Computed values

Q: What does MS-PBEl give for TaCoNi₂ [I-4m2] (remark: doubtful: it includes the strain energy of another functional's geometry)?
A: The E_form is -0.3 eV atom⁻¹.

Q: What does r²SCAN give for Co₄NiPt₄Cu [Cm]?
A: The E_form is 0.0 eV atom⁻¹.

Q: What does PBEsol give for InNbO₄ [C2/c]?
A: The E_form is -2.3 eV atom⁻¹.

Q: What does r²SCAN+rVV10 give for MgBi₂Te₄ [R-3m]?
A: The E_form is -0.5 eV atom⁻¹.